We ran HSE06 hybrid DFT on Hf-site Cu in m-hafnium dioxide (charge -1, spin 1, about C1 symmetry, nucleus: O with 3 Hf at 2.11 to 2.21 Å and 1 Cu at 2.31 Å, 2.31 Å from the atom with the most spin) (remark: the ground state is unsure) and found that its isotropic ¹⁷O hyperfine coupling a is -11.7 MHz, its axial ¹⁷O hyperfine coupling b (A∥ = a + 2b) is -5.37 MHz, its quadrupole coupling eQVzz/h of ¹⁷O is -1.32 MHz, its field-gradient asymmetry η is 0.41, its net spin on the atom (in its Voronoi cell) is 0.057 electrons and its net s spin on the atom (in its PAW sphere) is 0.003 electrons.
When an O atom (neighbours In at 2.07 Å (which has 5 O), In at 2.08 Å (5 O), In at 2.14 Å (6 O); 2.42 Å from the defect) at an O vacancy (charge +1; the missing O was bonded to 3 In and 1 Zn; nearest metals In at 2.0 Å, In at 2.3 Å, Zn at 2.4 Å, In at 2.4 Å and Zn at 3.2 Å) in a-In–Ga–Zn–O with cation ratio In:Ga:Zn = 4:1:1 is calculated with HSE06 on r2SCAN geometries (remark: not checked against measurements; a learned potential made the glass; it may ionize in a larger cell; this form is never the stable one in HSE06), the isotropic ¹⁷O hyperfine coupling is -55.0 MHz, the principal ¹⁷O hyperfine value (smallest in size) is -47.0 MHz, the principal ¹⁷O hyperfine value (middle in size) is -47.7 MHz and the principal ¹⁷O hyperfine value (largest in size) is -70.2 MHz.
We ran DD-PBE0 on HSE06 geometries on the Y vacancy in C-type yttrium(III) oxide (charge +2, spin 3/2, on the Y site with 6 O at a mean 2.28 Å, about C2 symmetry, nucleus: Y with 6 O at 2.18 to 2.62 Å, 4.75 Å from the atom with the most spin, mean of 2 alike) (remark: the state is in doubt; the ground state is unsure; the isotropic part lacks core polarization) and found that its isotropic ⁸⁹Y hyperfine coupling a is 0.41 MHz and its axial ⁸⁹Y hyperfine coupling b (A∥ = a + 2b) is -0.08 MHz.
We ran transition-state theory on rev-vdW-DF2//r2SCAN+rVV10 on the reaction [C4H9O3P]H* + HfCp(NMe2)3 → [C4H9O3P]Hf(C5H5)(NMe2)2* + HNMe2 (HfCp(NMe2)3 = (cyclopentadienyl)tris(dimethylamido)hafnium) at a full inhibitor layer of butylphosphonic acid (bound by BuPO3H2 + OH* → PC4H10O3* + H2O; 3.4 per nm²) on a-SiO₂ with a surface OH coverage of 4.1 per nm² (1.45 nm² surface unit cell, gas-phase pressure of 10 Pa) (remark: not checked against measurements; from a constrained structure, not a true saddle; one patch of a glass that a learned potential made; the slab has a lower form; the top may be a constrained point on the way into the layer; with estimated vibrations) and found that its Arrhenius activation energy of the reaction from the adsorbed state (250 °C) is 0.60 eV, its log10 of the rate constant of the reaction from the adsorbed state in s⁻¹ (250 °C) is 4.4, its log10 of the reverse rate constant in s⁻¹ (250 °C) is -1.3 and its log10 of the reaction probability per collision (250 °C) is -9.7.
We ran r2SCAN meta-GGA on an O atom (bonded to 2 In, 1 Ga and 1 Zn; 2.98 Å from the defect) at an O vacancy (charge 0; the missing O was bonded to 2 Ga and 1 Zn; nearest metals Ga at 1.6 Å, Zn at 1.6 Å, Ga at 1.7 Å, Zn at 3.1 Å and In at 3.3 Å) in amorphous InGaZnO₄ (a-InGaZnO₄) (remark: such values missed their lab check; a learned potential made the glass) and found that its quadrupole coupling C_Q of ¹⁷O is 2.19 MHz and its field-gradient asymmetry η is 0.50.
We ran PBE0-D3(BJ)//ωB97X-D3(BJ) on the gas-phase oxidative addition Ir(acac)(CO)2 + CH3CH2I → Ir(C2H5)(acac)I(CO)2 (acac: acetylacetonate) (remark: the same calculation in ωB97M-V missed its lab check on transition metals' reaction enthalpies; the path may end in a higher isomer of the product) and found that its reaction enthalpy at 298 K is -70.8 kJ/mol.
We ran r2SCAN+rVV10 on a surface Ru atom (bonded to H, 6 Al and 4 Ru; level with the adsorbate-free surface's top heavy atom) beside reacted SiHCl3 (split into Cl2Si (on Ru), H (on Ru) and Cl (on Al and Ru)) on RuAl(110) (clean surface) (adsorbed at an areal density of 1.00/nm²) (remark: other products may be lower) and found that its bond length Ru-H is 1.84 Å, its shortest bond length Ru-Al is 2.56 Å, its longest bond length Ru-Al is 2.61 Å, its shortest bond length Ru-Ru is 2.95 Å and its longest bond length Ru-Ru is 3.00 Å.
We ran rev-vdW-DF2 on an interstitial carbon impurity just beneath the (110) face of tungsten (most stable subsurface site at depths of 2.15 to 4.3 Å, 1.8 C per nm²) and found that its vibrational frequency of C in the fixed host (lowest of three modes) is 544 cm⁻¹, its vibrational frequency of C in the fixed host (middle of three modes) is 565 cm⁻¹ and its vibrational frequency of C in the fixed host (highest of three modes) is 958 cm⁻¹.
We ran HSE06+D3(BJ)//r2SCAN+rVV10 on Fe_2/ML-WSe₂ (ML = monolayer) (unreacted with the surface) (remark: the same calculation in r2SCAN+rVV10 missed its lab check; rests on an intact structure that is metastable against reacting with the surface; the flat form isn't level) and found that its energy of the heaped or upright form less the flat-lying form is -0.11 eV.
When Na on Cu's site in amorphous Cu50Ta50 (mean over sites) is calculated with PBEsol on r2SCAN geometries (remark: not checked against measurements; a learned potential made the glass; only 2 sites gave a value), the substitution energy (against bulk Na and bulk Cu) is 2.70 eV.
We ran ωB97M-V/SMD//B3LYP-D4 with 12 explicit outer waters and a learned potential's vibrations on the aqueous conversion of [Cu(SO4)2(H2O)4]²⁻ (octahedral, doublet, ligand bound by 2 sulfuryl O) to [Cu(SO4)2(H2O)3]²⁻ (square pyramidal, doublet, ligand bound by 2 sulfuryl O) (balanced by liquid water; ligand, in any protonation state: sulfate) (remark: not checked against measurements; unsure by about 10 kJ/mol) and found that its standard Gibbs energy change at 25 °C is 9.0 kJ/mol.
When the N interstitial in Hf (hafnium metal) [P6₃/mmc, No. 194] (at 1 bar N₂, assuming no compound formation) is calculated with r2SCAN meta-GGA (remark: this method missed its lab check on heats of solution; beyond the dilute limit, so only a formal value), the log10 of the solubility in N atoms per host atom (100 °C) is 53.8, the log10 of the solubility in N atoms per host atom (400 °C) is 27.9 and the log10 of the solubility in N atoms per host atom (800 °C) is 15.9.